MACE-MPA-0 (machine-learned potential) run on ordered Zr0.5Ti1.5Mn (space group P4/mmm) finished: bulk elastic modulus = 125 GPa
MEAM (force field) run on Fe2CoNi5 (space group Cmmm) finished: bulk elastic modulus = 192 GPa
PBEsol run on Ca2MgAg4Al3 (space group P-4m2) finished: bulk elastic modulus = 60 GPa
SevenNet-l3i5 (machine-learned potential) run on ZrNbMn2 (space group Fm-3m) finished: bulk elastic modulus = 145 GPa
PET-MAD-S 1.6+D3(BJ) (machine-learned potential) run on NbPo2H (space group R3m) finished: bulk elastic modulus = 33 GPa
EAM (force field) run on WMo4Al (space group P-1) finished: bulk elastic modulus = 212 GPa
PET-MAD-S 1.6 (machine-learned potential) run on TiTa2Ru4Al (space group R-3m) finished: bulk elastic modulus = 187 GPa
r2SCAN run on RhCo4Ga5 (space group P4/mmm) (remark: doubtful) finished: bulk elastic modulus = 189 GPa